First-principles data

LDA predicts that the (110) surface of Hf2FeCu (P4/mmm, #123) (8.8 Å thick layer) has a near-Fermi-level density of states (DOS, window half-width ≈ 0.2 eV) of 0.814 states/eV per atom and a highest spin moment of any atom of 0.000 μB.
r2SCAN+rVV10 predicts that the (110) surface of Pd4AgO8 (C2/m, #12) (10.4 Å thick layer) has a near-Fermi-level density of states (DOS, window half-width ≈ 0.2 eV) of 0.559 states/eV per atom.
HSE06 gives the (101) surface of Hf3Ge2 (P4/mbm) (9.7 Å film) a near-Fermi-level density of states (DOS, window half-width ≈ 0.2 eV) of 0.560 states/eV per atom.
PBEsol predicts that the (110) surface of NbMo2 (I4/mmm, #139) (13.4 Å thick layer) has a near-Fermi-level density of states (DOS, window half-width ≈ 0.2 eV) of 0.659 states/eV per atom.
r2SCAN gives a (110)-oriented film of Zr4NbPd3 (approximately 7 Å thick, with Ag on the outermost Pd sites) a near-Fermi-level density of states (DOS, window half-width ≈ 0.2 eV) of 1.292 states/eV per atom.
r2SCAN+D3(BJ) gives a 2D sheet of TaSnPt2Se8 (Pm, #6) (1L) a near-Fermi-level density of states (DOS, window half-width ≈ 0.2 eV) of 0.292 states/eV per atom.
LDA gives a (010)-oriented film of Ni5Si (approximately 11 Å thick, with Pt on the outermost Ni sites) a near-Fermi-level density of states (DOS, window half-width ≈ 0.2 eV) of 1.227 states/eV per atom and a highest spin moment of any atom of 0.003 μB.
PBEsol gives the (110) surface of Sc2PtPd (Fm-3m, #225) (13.8 Å thick layer) a near-Fermi-level density of states (DOS, window half-width ≈ 0.2 eV) of 0.684 states/eV per atom.
PBEsol gives the (10-10) surface of V2GaC (P63/mmc) (5.0 Å film) a near-Fermi-level density of states (DOS, window half-width ≈ 0.2 eV) of 0.759 states/eV per atom.
HSE06 predicts that a (010)-oriented film of HfZr3Nb (film thickness ~14 Å, plane indexed on the ordered lattice) has a near-Fermi-level density of states (DOS, window half-width ≈ 0.2 eV) of 0.971 states/eV per atom.
PBEsol gives the (100) surface of Nb4SiBi2 (I4/mcm, #140) (10.5 Å thick layer) a near-Fermi-level density of states (DOS, window half-width ≈ 0.2 eV) of 0.768 states/eV per atom.
PBEsol gives the (11-20) surface of LaFe (R-3m, #166) (7.9 Å thick layer) a near-Fermi-level density of states (DOS, window half-width ≈ 0.2 eV) of 1.143 states/eV per atom, a spin polarization around the Fermi energy of -3.74 % and a highest spin moment of any atom of 1.273 μB.
r2SCAN gives the (110) surface of Sc5Pd4Al (P4/mmm, #123) (4.6 Å thick layer) (remark: doubtful) a near-Fermi-level density of states (DOS, window half-width ≈ 0.2 eV) of 0.809 states/eV per atom.
PBEsol gives the (100) surface of PtPd8Zn2 (C2/m, #12) (20.1 Å thick layer) a near-Fermi-level density of states (DOS, window half-width ≈ 0.2 eV) of 1.163 states/eV per atom.
HSE06 predicts that the (100) surface of RhCuSe4 (P2/m, #10) (4.8 Å thick layer) has a near-Fermi-level density of states (DOS, window half-width ≈ 0.2 eV) of 0.533 states/eV per atom.
LDA (VWN) predicts that the (111) surface of In3Sn (Pm-3m) (13.6 Å film) (remark: doubtful) has a near-Fermi-level density of states (DOS, window half-width ≈ 0.2 eV) of 0.552 states/eV per atom.
LDA gives Ti3SnC (P4/mbm, #127) a near-Fermi-level density of states (DOS, window half-width ≈ 0.2 eV) of 0.960 states/eV per atom.
HISS gives the (001) surface of Au12Ge (Im-3, #204) (3.8 Å thick layer) (remark: doubtful) a near-Fermi-level density of states (DOS, window half-width ≈ 0.2 eV) of 0.331 states/eV per atom.
rev-vdW-DF2 gives the (110) surface of CaZn (Pm-3m, #221) (10.2 Å thick layer) a near-Fermi-level density of states (DOS, window half-width ≈ 0.2 eV) of 0.854 states/eV per atom.
vdW-DF-cx gives VRuIrGa (F-43m, #216) a near-Fermi-level density of states (DOS, window half-width ≈ 0.2 eV) of 1.032 states/eV per atom, an avg. Fermi velocity v_F of 1.561 10⁵ m/s, a spin polarization around the Fermi energy of 78.44 % and a highest spin moment of any atom of 0.896 μB.
PBEsol gives the (11-20) surface of ZrInSeS (R3m, #160) (3.6 Å thick layer) a near-Fermi-level density of states (DOS, window half-width ≈ 0.2 eV) of 0.425 states/eV per atom.
r2SCAN predicts that the (111) surface of Ca6Mg2O (Fm-3m) (17.5 Å film) has a near-Fermi-level density of states (DOS, window half-width ≈ 0.2 eV) of 0.835 states/eV per atom.
HSE06 gives the (001) surface of MgY2 (Cmcm, #63) (8.1 Å thick layer) a near-Fermi-level density of states (DOS, window half-width ≈ 0.2 eV) of 1.239 states/eV per atom.
r2SCAN predicts that the (10-10) surface of CaNi2Ga (P63/mmc, #194) (10.6 Å thick layer) (remark: doubtful) has a near-Fermi-level density of states (DOS, window half-width ≈ 0.2 eV) of 0.790 states/eV per atom.